DFT results

According to MACE-MPA-0 (machine-learned potential), InGaS<sub>3</sub> (space group R-3, No. 148) (-1.5% [0001] uniaxial strain) has a strain energy per atom of 1.471 meV per atom and an applied uniaxial stress (σ > 0 for tension) of -1.516 GPa.
According to GFN1-xTB (tight binding), GeSi<sub>3</sub> (space group Pm, No. 6) (-1.5% biaxial strain parallel to (001)) has a strain energy per atom of 5.659 meV per atom and an avg. in-plane stress (+ = tension) of -2.729 GPa.
According to PET-MAD-S 1.6 (machine-learned potential), Cd<sub>6</sub>Hg<sub>2</sub>MgZnTe<sub>10</sub> (space group Pm, No. 6) ((001)-plane biaxial strain: +2%, cell clamped out of plane) has a strain energy per atom of 7.310 meV per atom and an avg. in-plane stress (+ = tension) of 1.625 GPa.
At the r2SCAN meta-GGA level, Mo<sub>2</sub>NiCo (space group P3m1, No. 156) (fixed Mo<sub>2</sub>RuCo cell) shows a calculated band-gap energy of 0.0 eV.
According to GGA-PBEsol, ZrMoSiGe (space group P4/mmm, No. 123) has a volume per atom of 16 A^3/atom.
According to GGA-PBEsol, MgZn<sub>2</sub>O<sub>3</sub> (space group P3m1, No. 156) has a volume per atom of 12 A^3/atom.
According to PBE+D3(BJ), CdSnO<sub>2</sub> (space group P4mm, No. 99) has a formation energy of -1.0 eV/atom.
At the DFT-LDA level, cubic BaTiO<sub>3</sub> shows a ν<sub>VRH</sub> of 0.236, a polycrystalline longitudinal sound velocity of 7.577 km/s, a v<sub>t</sub> (polycrystal) of 4.455 km/s and a Debye temperature (elastic) of 637.0 K. Experimentally, BaTiO3 (P4mm) has a Poisson's ratio of 0.34 (296 K), a longitudinal speed of sound of 5470 m/s (298 K, poled ceramic, along poling axis, constant D (piezoelectrically stiffened)) and a transverse speed of sound of 3160 m/s (298 K, poled ceramic, constant D).